Calculated properties

1. AgHg2AlSe2S2 (Cm): HSE06 hybrid DFT (remark: doubtful) hole effective mass (harmonic mean over directions) 0.447 m₀
2. Na3YO3 (Pm-3m): r2SCAN meta-GGA hole effective mass (harmonic mean over directions) 0.767 m₀
3. KLi2As (R3m): MVS (remark: doubtful) hole effective mass (harmonic mean over directions) 0.562 m₀
4. Hf2TiSiC4 (P3m1): r2SCAN meta-GGA (remark: doubtful: two programs disagree under PBEsol) hole effective mass (harmonic mean over directions) 3.033 m₀
5. Au2CuPS4 (I-4): SCAN+rVV10 hole effective mass (harmonic mean over directions) 0.688 m₀
6. Au2Ga2SeS3 (Cm): TASK hole effective mass (harmonic mean over directions) 0.582 m₀
7. MgCd2ZnO4 (Pmm2): GGA-PBEsol (remark: doubtful) hole effective mass (harmonic mean over directions) 0.294 m₀
8. Fr2Cs3NaH6 (Cm): r2SCAN meta-GGA hole effective mass (harmonic mean over directions) 1.081 m₀
9. SrMg2Se3 (Immm): optB86b-vdW hole effective mass (harmonic mean over directions) 0.363 m₀
10. Pb3Cl3IBr2 (R3): r²SCAN+rVV10 hole effective mass (harmonic mean over directions) 0.957 m₀, maximum zone-centre phonon frequency ω_max of the modelled cell 162.1 1/cm, enthalpy of mixing ΔH_mix from the P3m1 end members PbClI and PbClBr 2.449 meV per atom
11. Ca4N2HI (R-3m): TASK (remark: doubtful) hole effective mass (harmonic mean over directions) 1.148 m₀
12. Sn3O2I2 (C2/m): r2SCAN meta-GGA hole effective mass (harmonic mean over directions) 0.430 m₀
13. Rb4Li4Te3Se (I4mm): mBEEF (remark: doubtful) hole effective mass (harmonic mean over directions) 0.963 m₀
14. Ga2AlP2As (Cm): GGA-PBEsol hole effective mass (harmonic mean over directions) 0.234 m₀, VRH shear modulus G 47.45 GPa, isotropic Young's modulus in the Voigt–Reuss–Hill (VRH) scheme 118.9 GPa, Poisson's ratio (Hill) 0.253, empirically estimated Vickers hardness 7.165 GPa
15. Cs2SnCl4I2 (I4/mmm): TM (remark: doubtful) hole effective mass (harmonic mean over directions) 1.085 m₀
16. In4Br3Cl (Cm): HSE06 hybrid DFT hole effective mass (harmonic mean over directions) 0.385 m₀, VRH shear modulus G 5.84 GPa, isotropic Young's modulus in the Voigt–Reuss–Hill (VRH) scheme 14.77 GPa, maximum zone-centre phonon frequency ω_max of the modelled cell 124.5 1/cm, enthalpy of mixing ΔH_mix from the Cmcm end members InCl and InBr 2.472 meV per atom, Poisson's ratio (Hill) 0.266
17. Fr2LuAgI5Br (I4mm): r²SCAN+SOC hole effective mass (harmonic mean over directions) 0.596 m₀, enthalpy of mixing ΔH_mix from the Fm-3m end members Fr2LuAgBr6 and Fr2LuAgI6 4.193 meV per atom
18. InAlBAs3 (Pmn21): r2SCAN meta-GGA hole effective mass (harmonic mean over directions) 0.156 m₀
19. MgPO3 (R-3): r²SCAN+D4 hole effective mass (harmonic mean over directions) 2.641 m₀
20. Mg2AlTaO6 (Fm-3m): r2SCAN meta-GGA (remark: doubtful) hole effective mass (harmonic mean over directions) 1.376 m₀
21. Na2LaBiTe4 (P2/m): r2SCAN meta-GGA hole effective mass (harmonic mean over directions) 0.414 m₀
22. Sn3Se2I2 (C2/m): rVV10 hole effective mass (harmonic mean over directions) 0.267 m₀
23. MgGa2PbN4 (I-42m): DFT-LDA hole effective mass (harmonic mean over directions) 0.288 m₀
24. CdSnGeO4 (Pmc21): SCAN+rVV10 hole effective mass (harmonic mean over directions) 0.788 m₀